DFT results

crystal	space group	system	functional	calculated energy gap [eV]
Cu2AgRu	-	(11-20) slab, ~8 Å thick	HISS	0.00
IrPTe	Pbca	-	DFT-LDA	0.92
thallium hexachloroplatinate	Fm-3m	(111) surface plane, 11.2 Å thick layer	hybrid DFT (HSE06)	3.14
MoCo3Ni4	I4/mmm	-	DFT (r2SCAN)	0.00